orthorhombic intermetallic FeCoPdNi (Pmmm), (100) in-plane biaxial strain of -3% by r2SCAN (remark: doubtful) -> avg. Fermi velocity vF 4.981 10⁵ m/s
cubic intermetallic TiIn (Pm-3m) by PBE -> avg. Fermi velocity vF 2.414 10⁵ m/s, DOS spin polarization near EF 6.11 %
cubic intermetallic TaW2Re (F-43m) by PBEsol -> avg. Fermi velocity vF 4.945 10⁵ m/s, direction-averaged Drude plasma frequency 5.276 eV, bulk resistivity × MFP, directional mean 10.42 10⁻¹⁶ Ω m²
orthorhombic ordered W0.5Mo0.5Ni (Pmm2), (100) in-plane biaxial strain of -0.8% by LAK (remark: doubtful) -> avg. Fermi velocity vF 3.460 10⁵ m/s